{"compound": "MgZn4Se5", "space_group": "Pmn21", "method": "HSE06", "calculated least direct gap [eV]": 2.35}
{"compound": "YHfNbO6", "space_group": "P2/c", "method": "HSE06", "calculated least direct gap [eV]": 5.35, "calculated band gap with spin-orbit coupling [eV]": 5.17}
{"compound": "rock salt CoO", "space_group": "Fm-3m", "method": "HSE06", "calculated least direct gap [eV]": 4.22}
{"compound": "BiAsO3", "space_group": "Pna21", "method": "HSE06", "calculated least direct gap [eV]": 4.06, "calculated band gap with spin-orbit coupling [eV]": 3.57}
{"compound": "ZnGa2SnAs4", "space_group": "I-4", "method": "HSE06", "calculated least direct gap [eV]": 0.95}
{"compound": "Al2SeS", "space_group": "R3m", "method": "HSE06", "calculated least direct gap [eV]": 3.30, "calculated band gap with spin-orbit coupling [eV]": 2.22}
{"compound": "BaTe3O9", "space_group": "P21/m", "method": "HSE06", "calculated least direct gap [eV]": 3.51, "calculated band gap with spin-orbit coupling [eV]": 3.36, "density [g/cm³]": 5.26, "energy above competing phases [meV/atom]": 22}
{"compound": "RbMgBO3", "space_group": "P213", "method": "HSE06", "calculated least direct gap [eV]": 6.36}
{"compound": "NaNd2FeO6", "space_group": "P21/c", "method": "r2SCAN+U", "remark": "4f levels left out", "calculated least direct gap [eV]": 1.64}
{"compound": "Bi6Cu5O12", "space_group": "P-1", "method": "r2SCAN+U+rVV10", "calculated least direct gap [eV]": 1.67}
{"compound": "CH4S6", "space_group": "R3", "method": "HSE06", "calculated least direct gap [eV]": 3.01}
{"compound": "Ag3SbO4", "space_group": "P2/c", "method": "HSE06", "calculated least direct gap [eV]": 1.22}